Relaxed structures from a DFT study of Ag on Si's site at the Lomer edge dislocation in Si (Fd-3m)

They can include metastable forms and reference structures, such as a clean host or a free molecule. Learned potentials proposed many of the starting structures, and made any amorphous part.

The defect in the dipole's cell (AgSi559, charge -2, net moment 1 μB), relaxed in r2SCAN:
560
Lattice="19.118 -19.3038 -1.9265 19.1181 19.3038 1.9234 0 0 15.3992" pbc="T T T"
Si 29.312 -4.633 -0.066
Si 19.203 -17.247 -0.001
Si 21.217 -15.866 -0.001
Si 17.403 -15.826 0.007
Si 15.893 -11.683 -0.001
Si 19.632 -11.736 -0.001
Si 23.47 -11.734 -0.001
Si 12.126 -11.561 -0.001
Si 25.446 -10.37 -0.001
Si 10.194 -10.296 -0.001
Si 14.049 -10.296 -0.001
Si 17.782 -10.321 -0.001
Si 21.553 -10.342 -0.002
Si 8.273 -6.475 0
Si 12.114 -6.474 -0.001
Si 15.825 -6.311 -0.001
Si 19.531 -6.192 -0.001
Si 23.406 -6.156 -0.005
Si 27.356 -6.044 0.004
Si 31.267 -6.045 0.005
Si 10.193 -5.24 -0.001
Si 6.49 -5.025 0
Si 13.897 -5.024 -0.001
Si 17.576 -4.815 -0.002
Si 21.393 -4.803 -0.005
Si 25.293 -4.725 -0.023
Si 33.331 -4.727 -0.022
Si 9.003 -1.245 -0.001
Si 11.384 -1.246 0
Si 5.414 -0.764 0
Si 14.971 -0.763 -0.001
Si 1.548 -0.705 0
Si 18.84 -0.705 -0.001
Si 22.71 -0.657 -0.005
Si 35.915 -0.657 -0.006
Si 26.592 -0.529 -0.037
Si 32.034 -0.528 -0.036
Si 29.312 -3.128 1.844
Si 18.844 -18.593 1.922
Si 17.588 -14.477 1.93
Si 21.396 -14.496 1.924
Si 19.536 -13.1 1.927
Si 23.395 -13.135 1.924
Si 15.824 -12.996 1.924
Si 10.194 -9.015 1.924
Si 14.05 -9.011 1.924
Si 17.783 -8.984 1.924
Si 21.556 -8.949 1.922
Si 25.445 -8.943 1.931
Si 29.311 -8.922 1.921
Si 8.262 -7.75 1.925
Si 12.125 -7.749 1.924
Si 15.893 -7.624 1.924
Si 19.627 -7.562 1.923
Si 23.472 -7.563 1.919
Si 27.361 -7.492 1.919
Si 10.193 -3.994 1.924
Si 6.582 -3.722 1.925
Si 13.805 -3.722 1.924
Si 17.389 -3.458 1.923
Si 21.217 -3.432 1.92
Si 25.166 -3.339 1.91
Si 33.458 -3.34 1.91
Si 8.505 -2.479 1.924
Si 11.882 -2.48 1.924
Si 4.986 -2.099 1.924
Si 15.4 -2.098 1.923
Si 19.197 -2.051 1.922
Si 23.057 -2.016 1.917
Si 35.566 -2.016 1.915
Si 27.053 -1.884 1.882
Si 31.571 -1.884 1.882
Si 7.94 1.897 1.925
Si 12.446 1.896 1.925
Si 3.941 2.024 1.925
Si 16.446 2.024 1.925
Si 20.303 2.057 1.924
Si 24.079 2.115 1.932
Si 34.547 2.117 1.931
Si 27.625 2.466 1.906
Si 31 2.465 1.907
Si 10.193 3.113 1.925
Si 6.045 3.345 1.925
Si 14.341 3.344 1.925
Si 18.288 3.438 1.925
Si 22.104 3.476 1.932
Si 25.702 3.714 1.922
Si 32.923 3.714 1.921
Si 29.313 3.983 1.92
Si 8.258 7.486 1.925
Si 12.129 7.485 1.925
Si 16.035 7.569 1.925
Si 19.874 7.567 1.925
Si 23.612 7.62 1.923
Si 27.38 7.742 1.923
Si 10.193 8.93 1.924
Si 14.059 8.934 1.925
Si 17.952 8.96 1.924
Si 21.723 8.983 1.923
Si 25.457 9.007 1.924
Si 23.68 12.993 1.923
Si 16.1 13.147 1.923
Si 19.974 13.111 1.924
Si 18.112 14.5 1.921
Si 21.929 14.488 1.923
Si 19.196 -17.251 3.847
Si 21.211 -15.869 3.847
Si 17.388 -15.842 3.848
Si 15.892 -11.683 3.849
Si 19.636 -11.731 3.848
Si 12.125 -11.561 3.849
Si 10.194 -10.295 3.849
Si 14.048 -10.296 3.849
Si 17.782 -10.32 3.849
Si 21.556 -10.339 3.848
Si 8.272 -6.474 3.849
Si 12.115 -6.473 3.849
Si 15.827 -6.31 3.849
Si 19.533 -6.193 3.847
Si 23.402 -6.162 3.846
Si 27.354 -6.031 3.837
Si 31.269 -6.031 3.837
Si 10.193 -5.24 3.849
Si 6.489 -5.024 3.849
Si 13.898 -5.024 3.849
Si 17.579 -4.815 3.848
Si 21.397 -4.803 3.846
Si 25.292 -4.731 3.84
Si 33.331 -4.732 3.84
Si 29.311 -4.555 3.817
Si 9.002 -1.245 3.849
Si 11.384 -1.245 3.849
Si 5.409 -0.765 3.85
Si 14.977 -0.765 3.848
Si 1.537 -0.708 3.849
Si 18.85 -0.708 3.848
Si 22.725 -0.667 3.845
Si 35.898 -0.667 3.844
Si 26.669 -0.555 3.83
Si 31.955 -0.555 3.83
Si 7.545 0.544 3.849
Si 12.841 0.545 3.849
Si 3.602 0.668 3.849
Si 16.784 0.669 3.848
Si 20.66 0.711 3.847
Si 24.532 0.768 3.844
Si 34.093 0.769 3.842
Si 28.12 1.242 3.841
Si 30.504 1.242 3.841
Si 25.61 5.018 3.846
Si 33.014 5.018 3.845
Si 29.312 5.229 3.845
Si 8.231 6.038 3.85
Si 23.682 6.308 3.848
Si 27.393 6.467 3.848
Si 31.232 6.468 3.847
Si 21.722 10.32 3.848
Si 25.456 10.292 3.848
Si 17.95 10.353 3.849
Si 16.034 11.739 3.846
Si 19.878 11.742 3.848
Si 23.613 11.68 3.848
Si 12.144 11.811 3.846
Si 22.116 15.845 3.848
Si 18.289 15.872 3.846
Si 20.308 17.253 3.847
Si 23.467 -11.736 3.852
Si 25.443 -10.373 3.853
Si 10.193 4.574 3.85
Si 6.171 4.742 3.85
Si 14.216 4.742 3.85
Si 18.109 4.808 3.85
Si 21.919 4.825 3.855
Si 12.155 6.038 3.85
Si 16.109 6.168 3.851
Si 19.97 6.203 3.852
Si 14.061 10.361 3.857
Si 18.845 -18.593 5.774
Si 17.588 -14.477 5.766
Si 21.392 -14.5 5.772
Si 19.536 -13.101 5.769
Si 23.39 -13.142 5.772
Si 15.823 -12.997 5.773
Si 10.194 -9.014 5.774
Si 14.05 -9.011 5.773
Si 17.784 -8.983 5.773
Si 21.557 -8.95 5.773
Si 25.452 -8.929 5.772
Si 29.312 -8.919 5.773
Si 8.262 -7.749 5.774
Si 12.125 -7.749 5.774
Si 15.894 -7.623 5.773
Si 19.628 -7.56 5.773
Si 23.472 -7.562 5.773
Si 27.377 -7.469 5.772
Si 10.193 -3.994 5.774
Si 6.582 -3.722 5.774
Si 13.806 -3.722 5.774
Si 17.391 -3.459 5.773
Si 21.22 -3.434 5.773
Si 25.169 -3.341 5.772
Si 33.455 -3.342 5.773
Si 29.312 -3.114 5.772
Si 8.504 -2.479 5.774
Si 11.882 -2.48 5.774
Si 4.984 -2.099 5.774
Si 15.402 -2.098 5.773
Si 19.2 -2.052 5.773
Si 23.061 -2.018 5.773
Si 35.562 -2.018 5.772
Si 27.061 -1.888 5.772
Si 31.563 -1.888 5.773
Si 7.938 1.895 5.774
Si 12.448 1.895 5.774
Si 3.937 2.022 5.774
Si 16.45 2.022 5.774
Si 20.31 2.053 5.773
Si 24.106 2.095 5.773
Si 34.518 2.096 5.772
Si 27.624 2.469 5.772
Si 31 2.468 5.773
Si 10.193 3.111 5.774
Si 6.043 3.343 5.774
Si 14.343 3.342 5.774
Si 18.293 3.435 5.773
Si 22.119 3.461 5.773
Si 25.704 3.718 5.773
Si 32.92 3.718 5.772
Si 29.312 3.986 5.772
Si 8.258 7.487 5.775
Si 12.129 7.487 5.775
Si 16.037 7.567 5.779
Si 19.871 7.571 5.774
Si 23.613 7.621 5.773
Si 27.381 7.742 5.773
Si 10.193 8.933 5.773
Si 14.061 8.931 5.779
Si 17.95 8.963 5.774
Si 21.724 8.984 5.773
Si 25.457 9.007 5.773
Si 23.678 12.994 5.773
Si 16.104 13.141 5.772
Si 19.971 13.111 5.773
Si 18.108 14.5 5.772
Si 21.925 14.488 5.773
Si 19.201 -17.248 7.699
Si 21.215 -15.868 7.698
Si 17.402 -15.827 7.689
Si 15.893 -11.684 7.698
Si 19.631 -11.737 7.697
Si 23.467 -11.737 7.692
Si 12.126 -11.561 7.698
Si 25.442 -10.373 7.692
Si 10.194 -10.296 7.699
Si 14.049 -10.297 7.698
Si 17.782 -10.321 7.698
Si 21.553 -10.343 7.697
Si 8.272 -6.474 7.699
Si 12.115 -6.473 7.699
Si 15.827 -6.31 7.698
Si 19.533 -6.193 7.698
Si 23.403 -6.161 7.7
Si 27.354 -6.031 7.708
Si 31.269 -6.031 7.709
Si 10.193 -5.24 7.699
Si 6.489 -5.024 7.699
Si 13.898 -5.024 7.699
Si 17.579 -4.815 7.698
Si 21.397 -4.803 7.7
Si 25.292 -4.731 7.704
Si 33.331 -4.732 7.705
Si 29.312 -4.555 7.728
Si 9.002 -1.245 7.698
Si 11.384 -1.246 7.699
Si 5.409 -0.766 7.699
Si 14.977 -0.765 7.698
Si 1.537 -0.708 7.7
Si 18.85 -0.708 7.699
Si 22.725 -0.667 7.701
Si 35.899 -0.667 7.699
Si 26.67 -0.555 7.715
Si 31.955 -0.555 7.715
Si 7.545 0.544 7.699
Si 12.841 0.544 7.699
Si 3.602 0.668 7.699
Si 16.785 0.668 7.698
Si 20.66 0.711 7.699
Si 24.533 0.768 7.702
Si 34.093 0.769 7.701
Si 28.12 1.242 7.703
Si 30.504 1.242 7.704
Si 10.193 4.573 7.699
Si 6.17 4.742 7.698
Si 14.216 4.741 7.699
Si 18.112 4.805 7.698
Si 21.919 4.825 7.692
Si 25.61 5.017 7.7
Si 33.014 5.017 7.699
Si 29.313 5.229 7.7
Si 8.232 6.037 7.698
Si 12.155 6.037 7.699
Si 16.114 6.162 7.698
Si 19.971 6.202 7.695
Si 23.682 6.307 7.697
Si 27.393 6.467 7.697
Si 31.231 6.467 7.697
Si 21.721 10.321 7.698
Si 25.455 10.292 7.698
Si 14.053 10.375 7.699
Si 17.949 10.352 7.699
Si 16.033 11.741 7.699
Si 19.876 11.743 7.698
Si 23.612 11.68 7.698
Si 12.128 11.834 7.699
Si 22.114 15.844 7.698
Si 18.285 15.87 7.699
Si 20.304 17.252 7.698
Si 18.854 -18.592 9.624
Si 17.586 -14.48 9.622
Si 21.397 -14.495 9.621
Si 19.535 -13.103 9.622
Si 23.395 -13.135 9.62
Si 15.824 -12.997 9.624
Si 10.194 -9.015 9.624
Si 14.05 -9.012 9.623
Si 17.783 -8.984 9.622
Si 21.555 -8.951 9.622
Si 25.444 -8.944 9.614
Si 29.311 -8.922 9.624
Si 8.262 -7.75 9.624
Si 12.125 -7.75 9.623
Si 15.893 -7.624 9.623
Si 19.627 -7.562 9.623
Si 23.471 -7.565 9.625
Si 27.36 -7.493 9.625
Si 10.193 -3.994 9.624
Si 6.582 -3.722 9.624
Si 13.805 -3.722 9.623
Si 17.389 -3.458 9.623
Si 21.217 -3.432 9.625
Si 25.167 -3.339 9.635
Si 33.458 -3.34 9.635
Si 8.505 -2.479 9.623
Si 11.882 -2.48 9.624
Si 4.986 -2.099 9.625
Si 15.4 -2.098 9.623
Si 19.197 -2.051 9.625
Si 23.057 -2.016 9.629
Si 35.566 -2.016 9.628
Si 7.94 1.896 9.623
Si 12.446 1.895 9.623
Si 3.941 2.023 9.623
Si 16.446 2.023 9.623
Si 20.304 2.056 9.623
Si 24.079 2.115 9.615
Si 34.547 2.117 9.613
Si 27.625 2.466 9.638
Si 31 2.465 9.639
Si 10.193 3.111 9.623
Si 6.045 3.344 9.623
Si 14.341 3.343 9.623
Si 18.289 3.436 9.623
Si 22.104 3.476 9.615
Si 25.702 3.714 9.624
Si 32.922 3.714 9.623
Si 29.313 3.983 9.625
Si 8.258 7.486 9.622
Si 12.129 7.486 9.622
Si 16.038 7.566 9.619
Si 19.875 7.566 9.622
Si 23.612 7.62 9.623
Si 27.38 7.742 9.622
Si 10.193 8.933 9.625
Si 14.062 8.931 9.619
Si 17.952 8.96 9.623
Si 21.724 8.983 9.622
Si 25.457 9.006 9.622
Si 23.678 12.993 9.623
Si 16.104 13.142 9.626
Si 19.971 13.111 9.624
Si 18.108 14.5 9.625
Si 21.926 14.487 9.623
Si 29.312 -3.128 9.702
Si 27.053 -1.884 9.663
Si 31.571 -1.884 9.663
Si 19.204 -17.246 11.548
Si 21.218 -15.865 11.547
Si 17.397 -15.834 11.548
Si 15.894 -11.683 11.548
Si 19.633 -11.736 11.547
Si 23.47 -11.734 11.546
Si 12.126 -11.561 11.548
Si 25.446 -10.37 11.546
Si 10.194 -10.297 11.549
Si 14.049 -10.296 11.548
Si 17.783 -10.32 11.548
Si 21.554 -10.342 11.547
Si 8.273 -6.475 11.549
Si 12.114 -6.474 11.548
Si 15.825 -6.311 11.548
Si 19.531 -6.193 11.547
Si 23.405 -6.157 11.549
Si 27.356 -6.045 11.54
Si 31.267 -6.045 11.541
Si 10.193 -5.241 11.548
Si 6.49 -5.025 11.549
Si 13.897 -5.025 11.548
Si 17.576 -4.816 11.548
Si 9.003 -1.245 11.548
Si 11.384 -1.246 11.549
Si 5.414 -0.764 11.549
Si 14.972 -0.764 11.548
Si 1.548 -0.705 11.549
Si 18.84 -0.705 11.548
Si 7.547 0.545 11.549
Si 12.838 0.545 11.548
Si 3.609 0.67 11.549
Si 16.778 0.67 11.547
Si 20.65 0.713 11.548
Si 24.504 0.795 11.53
Si 34.122 0.796 11.528
Si 10.193 4.574 11.548
Si 6.171 4.742 11.548
Si 14.216 4.742 11.548
Si 18.109 4.808 11.547
Si 21.92 4.823 11.547
Si 25.609 5.016 11.549
Si 33.016 5.016 11.549
Si 29.313 5.233 11.548
Si 8.231 6.038 11.548
Si 12.155 6.038 11.548
Si 16.109 6.168 11.547
Si 19.971 6.2 11.548
Si 23.682 6.307 11.548
Si 27.391 6.467 11.547
Si 31.233 6.467 11.546
Si 21.722 10.32 11.547
Si 25.456 10.291 11.547
Si 14.061 10.36 11.541
Si 17.951 10.351 11.548
Si 19.878 11.741 11.548
Si 23.613 11.679 11.547
Si 22.116 15.845 11.548
Si 20.308 17.252 11.549
Si 21.393 -4.804 11.551
Si 25.293 -4.726 11.568
Si 33.331 -4.727 11.567
Si 29.311 -4.634 11.611
Si 22.71 -0.658 11.551
Si 35.914 -0.658 11.55
Si 26.592 -0.528 11.582
Si 32.034 -0.528 11.581
Si 28.116 1.213 11.554
Si 30.509 1.212 11.554
Si 16.034 11.738 11.552
Si 12.144 11.811 11.553
Si 18.289 15.872 11.551
Si 18.856 -18.59 13.472
Si 17.586 -14.48 13.473
Si 21.397 -14.495 13.472
Si 19.535 -13.102 13.473
Si 23.395 -13.135 13.472
Si 15.824 -12.997 13.473
Si 10.194 -9.015 13.473
Si 14.05 -9.012 13.473
Si 17.784 -8.984 13.473
Si 21.556 -8.95 13.472
Si 25.45 -8.936 13.472
Si 29.312 -8.923 13.472
Si 8.262 -7.75 13.474
Si 12.125 -7.75 13.473
Si 15.893 -7.624 13.473
Si 19.627 -7.561 13.473
Si 23.472 -7.564 13.472
Si 27.368 -7.486 13.472
Si 10.193 -3.995 13.473
Si 6.587 -3.723 13.474
Si 13.8 -3.723 13.473
Si 17.374 -3.458 13.472
Si 21.184 -3.428 13.472
Si 25.123 -3.289 13.472
Si 33.503 -3.292 13.472
Ag 29.316 -2.936 13.473
Si 8.507 -2.479 13.473
Si 11.879 -2.48 13.474
Si 4.995 -2.098 13.474
Si 15.391 -2.097 13.473
Si 19.176 -2.051 13.473
Si 23.019 -2.024 13.472
Si 35.604 -2.025 13.472
Si 26.998 -1.87 13.471
Si 31.63 -1.869 13.473
Si 7.941 1.897 13.473
Si 12.446 1.897 13.473
Si 3.942 2.024 13.474
Si 16.445 2.024 13.473
Si 20.302 2.058 13.473
Si 24.087 2.107 13.473
Si 34.538 2.108 13.471
Si 27.63 2.466 13.472
Si 30.994 2.465 13.472
Si 10.193 3.113 13.473
Si 6.046 3.344 13.473
Si 14.34 3.344 13.473
Si 18.287 3.438 13.473
Si 22.109 3.469 13.473
Si 25.705 3.711 13.472
Si 32.919 3.711 13.472
Si 29.313 3.987 13.472
Si 8.258 7.486 13.473
Si 12.129 7.485 13.473
Si 16.035 7.569 13.473
Si 19.874 7.567 13.473
Si 23.612 7.621 13.472
Si 27.38 7.742 13.472
Si 10.193 8.93 13.475
Si 14.059 8.934 13.473
Si 17.952 8.96 13.474
Si 21.723 8.983 13.473
Si 25.456 9.007 13.472
Si 23.68 12.993 13.472
Si 16.101 13.146 13.475
Si 19.974 13.11 13.473
Si 18.112 14.5 13.476
Si 21.928 14.487 13.473
Si 7.548 0.546 15.399
Si 12.838 0.546 15.399
Si 3.609 0.67 15.4
Si 16.778 0.671 15.398
Si 20.65 0.713 15.398
Si 24.504 0.795 15.415
Si 34.122 0.797 15.415
Si 28.116 1.213 15.39
Si 30.509 1.212 15.39
Si 10.193 4.574 15.399
Si 6.171 4.742 15.399
Si 14.215 4.742 15.399
Si 18.108 4.809 15.398
Si 21.92 4.823 15.399
Si 25.608 5.016 15.396
Si 33.016 5.016 15.395
Si 29.313 5.233 15.397
Si 8.232 6.038 15.399
Si 12.155 6.038 15.399
Si 16.109 6.168 15.399
Si 19.971 6.201 15.399
Si 23.682 6.307 15.397
Si 27.391 6.467 15.398
Si 31.233 6.467 15.397
Si 21.721 10.32 15.398
Si 25.456 10.291 15.398
Si 14.056 10.367 15.399
Si 17.95 10.352 15.399
Si 16.034 11.739 15.399
Si 19.877 11.742 15.398
Si 23.613 11.68 15.397
Si 12.137 11.818 15.399
Si 22.13 15.845 15.398
Si 18.321 15.876 15.398
Si 20.329 17.253 15.398
